Calculated properties

* Ba4As (I4/m), Eu substituting for Ba, 1 in 20: HSE06 (remark: doubtful: the cells may differ in a second way, such as a distortion that only some of them made, so their differences needn't come from the stated change) substitution energy 0.02 eV